First-principles data

HSE06 gives F_i in a-In-Zn-O (In:Zn = 5:1) (fluoride site in the -1 state, F–cation distances 1.94 Å (Zn) and 2.15 Å (In), E<sub>F</sub> at the CB edge, ref. ½F<sub>2</sub>) (remark: a learned potential made the glass; not checked against measurements; one site in one model) a formation energy in charge state -1 of -2.79 eV.
rev-vdW-DF2 predicts that the reaction AlH2(EtCp)* → AlH2* + (EtCp)* on Al/Ni-terminated NiAl(110) (remark: this method puts whole depositions too far uphill) has a ΔE of reaction with adsorbates at infinite separation of 0.34 eV.
r²SCAN + one-dimensional multiphonon theory with HSE06 coupling predicts that a N interstitial in β-Ga<sub>2</sub>O<sub>3</sub> (net magnetization 1 μB (q = 0), 0 μB (q = -1), metastable geometry for q = 0) (remark: the carrier changes its orbital on the way; the host also self-traps holes; from an extrapolated curve; other routes probably dominate; near or past the s-wave limit, so it only shows fast capture; such values missed their lab check badly, and real capture can be far faster) has a σ<sub>p</sub> (direct multiphonon, 300 K, q = -1) of 3.4e-14 cm².
HISS gives V_O–H complex near the a-Al<sub>2</sub>O<sub>3</sub>/a-In<sub>3</sub>GaZn<sub>2</sub>O<sub>8</sub> interface (6.7 Å into the a-In<sub>3</sub>GaZn<sub>2</sub>O<sub>8</sub> from interface 2) (remark: one site in one model; the defect moves or rebonds away from this site; a lower structure may be missing; the passivant doesn't stay bonded at the defect; includes a wider rearrangement of the stack; not checked against measurements) a ΔE<sub>pass</sub> relative to H<sub>2</sub> molecules, E<sub>F</sub> at mid-gap of a-In<sub>3</sub>GaZn<sub>2</sub>O<sub>8</sub> (negative = exothermic) of -1.69 eV.
HSE06-D3(BJ)//r²SCAN+rVV10 predicts that the reaction O-H* + HfCp(OMe)3 → O-Hf(C5H5)(OMe)2* + MeOH (HfCp(OMe)3 = (cyclopentadienyl)trimethoxohafnium) at a full inhibitor layer of acetic acid (bound by AcOH + OH* → C2H3O2* + H2O; 3.4 per nm²) on a-SiO<sub>2</sub> (4.1 OH/nm²) (lateral cell area: 1.45 nm²) (remark: not checked against measurements; one patch of a glass that a learned potential made; the slab has a lower form) has a transition-state energy referenced to the reactants at infinite separation of -0.16 eV, a barrier height measured from the adsorbed state of 0.59 eV, a ΔE<sub>TS</sub> = E<sub>TS</sub>(with inhibitor) − E<sub>TS</sub>(without inhibitor), best site on each surface of 1.01 eV, an energy of the adsorbed products relative to the separated reactants of -0.34 eV and a ΔE, separated reactants → separated products of -0.19 eV.
ωB97X-D3(BJ) gives gaseous MeNHNH2⁺ (doublet, cation of: methylhydrazine) a shortest C–H bond of 1.088 angstrom, a largest bond distance r(C–H) of 1.094 angstrom, a d(C-N) of 1.457 angstrom, a d(N-H) of 1.012 angstrom and an internuclear separation R(N–N) of 1.311 angstrom.
rev-vdW-DF2 predicts that adsorbed SiClCH₃ on Si-terminated NbSi₂(101̄2) has a shortest bond from adsorbate Si to surface Si of 2.35 angstrom, a d(Si_ads–Nb_surf), shortest of 3.19 angstrom, a C–H bond distance in the adsorbate of 1.10 angstrom, a C–Si bond distance in the adsorbate of 1.88 angstrom and a Si–Cl bond distance in the adsorbate of 2.12 angstrom.
r2SCAN gives an Al vacancy defect in α-Al<sub>2</sub>O<sub>3</sub> (spin-polarized, total moment 3 μB at charge state 0 and 2 μB at charge state -1) (remark: the spin is unsure; such energies were too low in their lab check) a photon energy of vertical emission on electron capture at charge 0, if radiative of 5.71 eV, a vertical photoionisation energy for electron release from charge state -1 of 6.96 eV, an E<sub>em</sub> for hole capture at q = -1 (vertical, if radiative) of 0.19 eV and a vertical photoionization energy for hole emission from charge state 0 of 1.44 eV.
HSE06 on r²SCAN+rVV10 geometries predicts that few-layer MoSe<sub>2</sub> (N = 3) with an AbA-BcB-CaC stacking pattern (anion positions in capital letters, lowest atomic plane first) (remark: not checked against measurements) has a valence-band maximum (VBM) at Γ vs. vacuum above the slab of -5.523 eV, a layer-projected weight of the valence band maximum (VBM) on layer 1 from the bottom of 16 %, a layer-projected weight of the valence band maximum (VBM) on layer 2 from the bottom of 58 %, a layer-projected weight of the valence band maximum (VBM) on layer 3 from the bottom of 26 %, a CBM at K vs. vacuum (top surface) of -3.902 eV and a fraction of the CBM probability density in layer 1 from the bottom of 100 %.
r²SCAN-D4//ωB97X-D3(BJ) predicts that the gas-phase dissociative ionization e⁻ + BCl2(PH3) → BCl(PH3) + Cl⁺ + 2 e⁻ (remark: not checked against measurements; a ground state's spin is unsure; a ligand is only loosely held, with no true bond) has a thermochemical threshold at 0 K of 17.77 eV.
r²SCAN+rVV10 predicts that one Ta atom on free-standing monolayer h-BN with a single B vacancy whose 3 rim atoms are replaced by O (at its most stable site) has a vertical distance from the sheet midplane of 1.04 angstrom, a net Bader charge of Ta of 1.37 e, a site-projected moment of Ta (Hirshfeld scheme) of 0.70 μB, a M<sub>tot</sub> of 1 μB, a r<sub>min</sub>(Ta–O) of 1.81 angstrom and a r<sub>min</sub>(Ta–B) of 2.16 angstrom.
r2SCAN gives an O atom (bonded to 1 In, 1 Ga and 1 Zn; 3.00 Å from the defect) at an O vacancy holding one H (charge +1; as H on metal; the missing O was bonded to 2 In and 1 Ga; nearest metals Ga at 1.5 Å, In at 2.2 Å, In at 2.7 Å, Ga at 3.5 Å and Ga at 3.6 Å) in amorphous InGaZnO<sub>4</sub> quenched at 270 K/ps (remark: not checked against measurements; a learned potential made the glass; without the cell's charged background, about 0.2 eV higher per unit of positive charge; with the core hole its sign may differ) an initial-state O 1s core-level binding energy shift relative to the O average in the defect-free film of 0.56 eV and an initial-state O 1s core-level shift (CLS) from the same atom's binding energy in the pristine structure of 0.37 eV.
rev-vdW-DF2 gives atomic O adsorbed on Si-terminated tetragonal MoSi2(112) precovered with 16.9 Si per nm² (1.24 nm² cell) (remark: this method missed its lab check on clean surfaces; the surface itself rearranges; the layer rearranges into a lower form than its reference) a reaction energy of formation from gaseous H<sub>2</sub>O and gaseous H<sub>2</sub> of -1.70 eV and an adsorption energy difference from the bare surface (positive if weaker) of -0.81 eV.
scalar-relativistic CCSD(T) gives an isolated pair of neutral Be and Pt atoms (lowest electronic state found, head-on collision, by centre-of-mass energy) (remark: not checked against measurements; lacks spin-orbit coupling, which matters here) a turning-point distance for a collision energy of 1 eV of 1.413 angstrom, a turning-point distance for a collision energy of 3 eV of 1.350 angstrom, a turning-point distance for a collision energy of 10 eV of 1.214 angstrom, a turning-point distance for a collision energy of 30 eV of 1.032 angstrom and a turning-point distance for a collision energy of 100 eV of 0.798 angstrom.
r²SCAN-D4//ωB97X-D3(BJ) predicts that the appearance of Br⁺ from gaseous SiHFBr under electron impact (co-products: SiHF + 2 e⁻) (remark: not checked against measurements) has a thermochemical threshold at 0 K of 14.89 eV.
ωB97M(2)//PBE0-D3(BJ) predicts that the gas-phase reaction ZnCl2(thf) → ZnCl2 + THF (thf: tetrahydrofuran) (remark: not checked against measurements) has a bond dissociation enthalpy at 298 K of 77.7 kJ/mol.
vdW-DF2 predicts that CO/(2×2)-O/Ir(111) with a quarter monolayer of fcc-site O (molecular adsorption, coverage 0.98 nm⁻²) has a length of the shortest adsorbate-to-surface C-Ir bond of 1.88 angstrom.
PBEsol gives TaRh<sub>2</sub> in Pnma, #62 (structure optimized with r2SCAN, axes chosen so that c > a > b) an average Fermi velocity of 3.36 ×10⁵ m/s.
harmonic transition-state theory on r²SCAN+rVV10//rev-vdW-DF2 gives the reaction cyclo[C(CH3)(SiCl2)CHCHCHCH]* → (MeCp)* + SiCl2* on Si-terminated ZrSi2(021) (axes c < a < b) (remark: the same calculation in rev-vdW-DF2 missed its lab check on barriers) a log10(k<sub>1</sub>/s⁻¹), forward step, T = 200 °C of 3.3, a log10(k<sub>1</sub>/s⁻¹), forward step, T = 300 °C of 5.1, a log10(k<sub>1</sub>/s⁻¹), forward step, T = 400 °C of 6.3 and a log10 of the backward rate constant in site⁻¹ s⁻¹ at 300 °C and unit coverages of -1.2.
rev-vdW-DF2 gives Ti(CH3CH(CH3)O)(NH2) adsorbed on N/Ti-terminated TiN(100) a C–O bond distance in the adsorbate of 1.42 angstrom and a Ti–N bond distance in the adsorbate of 2.03 angstrom.
PBE0-D3(BJ) predicts that the gas-phase reaction IrCp(vtms)(CO) → IrCp(vtms) + CO (vtms: vinyltrimethylsilane) (remark: not checked against measurements) has a bond dissociation enthalpy at 298 K of 229.7 kJ/mol and a reaction entropy ΔS<sub>r</sub> (298 K, 1 bar) of 145 J/(mol K).
CCSD(T)//ωB97X-D3(BJ) predicts that the reaction V(O)H(g) → VH(g) + O(g) (remark: not checked against measurements; some of this molecule's thresholds have a large triples correction) has a ΔE<sub>diss</sub>(0 K) of 6.65 eV.
ωB97M-V//ωB97X-D3(BJ) gives the gas-phase dissociative electron attachment e⁻ + ZnMePh → ZnMe + Ph⁻ (remark: not checked against measurements) a thermochemical threshold at 0 K of 2.44 eV.
r2SCAN gives an In atom (bonded to 4 O; 3.15 Å from the defect) at interstitial H (charge +1; as a hydroxyl; nearest metals Ga at 2.4 Å, Ga at 2.5 Å, In at 2.5 Å, In at 2.6 Å and Ga at 3.1 Å) in amorphous ternary oxide containing indium and gallium in a mole ratio of 1 to 1 (remark: not checked against measurements; a learned potential made the glass; without the cell's charged background, about 0.2 eV higher per unit of positive charge; with the core hole its sign may differ) an initial-state In 1s core-level binding energy shift relative to the In average in the defect-free film of 0.30 eV and an initial-state In 1s core-level shift (CLS) from the same atom's binding energy in the pristine structure of 0.08 eV.